Computed values

[LAK on r2SCAN geometries] amorphous Ga-Zn oxide (Ga:Zn = 1:1), H atom (neighbours Ga at 1.59 Å (which has 3 O), Ga at 2.14 Å (2 O); nearest O at 2.64 and 2.78 Å) at an O vacancy holding one H (charge -1; as H on metal; the missing O was bonded to 2 Ga and 1 Zn; nearest metals Ga at 1.8 Å, Ga at 1.8 Å, Zn at 2.4 Å, Zn at 3.0 Å and Zn at 3.3 Å) (remark: such values missed their lab check, which had only other elements; a learned potential made the glass; metals trap two of the electrons): electric quadrupole coupling constant C_Q of the ²H nucleus = 0.081 MHz, EFG asymmetry parameter η = 0.04
[r2SCAN] 4H-SiC in P6₃mc, complex formed by a native C interstitial and a native C interstitial, energetically preferred configuration in each charge state (remark: not checked against measurements): relaxation volume ΔV_rel of the 0 charge state = 21.9 Å3, dE_f/dε for biaxial strain in the (001) plane, tension positive, q = 0 = -787 meV/%, minimum ∂E_form/∂ε over orientations, uniaxial tension along [100] with lateral relaxation, charge state 0 = -457 meV/%, strain sensitivity of the defect formation energy under [100] uniaxial tensile stress, signed maximum over orientations (q = 0) = -30 meV/%
[r2SCAN-D4//ωB97X-D3(BJ)] RC for the gas-phase protolysis MoOF₄ + CH₃CH(CH₃)OH → MoO(CH₃CH(CH₃)O)F₃ + HF, singlet state (remark: not checked against measurements): H_rel (298 K, separated reactants as zero) = -79.1 kJ mol⁻¹
[RPBE on r2SCAN geometries] Ge atom inserted into amorphous TaB₂, starting positions at the largest voids, after relaxation, mean over sites (remark: the same calculation in r2SCAN missed its lab check; a learned potential made the glass; other atoms move most in some hops; single hops understate the barrier to diffusion): minimum migration energy for one hop = 2.28 eV, solution energy at the transition state of the lowest-barrier hop (bulk Ge reference) = 4.11 eV
[HSE06] interstitial Cl in a stack of monoclinic HfO2(001) between Ti3AlC(001) electrodes, 1.9 Å from the electrode's outer plane at interface 1, 7.5×10¹³ per cm² (remark: one site in one model; another form of the defect shifts it differently; includes a false magnetism of the electrode; only its sign was checked against measurements): ΔΦ_B,n (> 0 when the effective work function increases) = -0.05 eV
[RPBE//rev-vdW-DF2] reaction AlH(dmap)* → AlH* + dmap* on Ni(111), dmap: 1-dimethylamino-2-propoxide (remark: DFT didn't follow the whole path): energy barrier for the surface reaction from the adsorbed initial state = 0.28 eV
[DD-r2SCAN] bixbyite In₂O₃ in Ia-3, complex formed by a Zr substitutional on In and a native O interstitial, energetically preferred configuration in each charge state (remark: the pair may not be bound; not checked against measurements): trace of the relaxation volume tensor for q = +2, E_F at the VBM = 10.2 Å3, relaxation volume in charge state +2 with the Fermi level at the conduction band minimum = 21.5 Å3
[LAK with a full core hole on r2SCAN geometries] amorphous Ga-Zn mixed oxide with a molar Ga-to-Zn ratio of 5:1, O atom (neighbours Ga at 1.82 Å (which has 4 O), Ga at 1.96 Å (4 O), Zn at 2.07 Å (6 O)), quenched sample no. 6, free of defects, convolved with a 1 eV broadening function, energies calibrated on the observed peak of ZnO (remark: such values missed their lab check; a learned potential made the glass): rising-edge energy at 0.25 Mb in the O K-edge absorption spectrum = 531.75 eV, center of gravity of the O K-edge absorption from 528 to 548 eV = 538.56 eV, photon energy of the 1st of 2 absorption maxima at the oxygen K edge = 533.3 eV, O K-edge XAS peak position (peak 2 of 2) = 541.3 eV